First-principles data

hafnium tin oxide (Hf₂SnO₅) (space group P2₁/c) by HSE06 → computed band gap 3.08 eV
Lu3AsS3 (space group Pm-3m) by r²SCAN+rVV10 → volume 22.9 Å³/atom
CdInAsS (space group R3m) by r²SCAN+rVV10 → energy of the cheapest swap of two unlike atoms 0.66 eV
Mo₃Pd₂₅In₄ intermetallic (space group Fm-3m), point defect Cᵢ by r2SCAN → binding energy of one added C atom 0.60 eV, volume that one added C atom takes up 4.5 Å³, change of the cell's net moment with one C atom added -0.75 μB
ZnAu2O4 (space group Fddd), (001) surface by r2SCAN → surface energy 0.77 J/m2
platinum tungsten oxide (PtW₇O₂₄) (space group P-1) by r²SCAN+U → density 7.52 g/cm³, energy above competing phases 75 meV/atom
Hf₃Zr₄TaC₄N₄ (space group P6₃/mmc) by r2SCAN → net moment 0.00 μB/atom
WMo₂ intermetallic (space group I4/mmm) by PBEsol → bulk modulus 295 GPa
Zr₂Co₂In intermetallic (space group P4/mbm) by r2SCAN → computed band gap 0.00 eV
Ag₂SnSe₂S (space group Cmc2₁) by r²SCAN+rVV10 → shear modulus 11 GPa, Young's modulus 31 GPa
rubidium titanium nitride (RbTi₃N₄) (space group P6₃/mmc) by r2SCAN → density 5.12 g/cm³, energy above competing phases 46 meV/atom, cohesive energy 5.71 eV/atom, states at Fermi level 0.32 per eV per atom
La3MgAl8 (space group P-4m2) by r2SCAN → mean energy of a set of vacancies 1.06 eV
dysprosium osmium oxide (Dy₅Os₂O₁₂) (space group C2/m), neutral point defect V_{O} by r2SCAN (remark: 4f moments left out) → change of the net moment by a vacancy 0.00 μB
AgInTeS (space group I2₁2₁2₁) by HSEsol → computed least direct gap 1.08 eV, density 5.67 g/cm³, energy above competing phases 32 meV/atom
ZnIn₂GeN₄ (space group I-4) by r2SCAN → density 6.59 g/cm³, energy above competing phases 34 meV/atom, cohesive energy 3.83 eV/atom
BaSr₂Mg₂Cu₂P₄ (11-22) surface (space group P-3) by r2SCAN (remark: may be polar) → surface energy 0.78 J/m2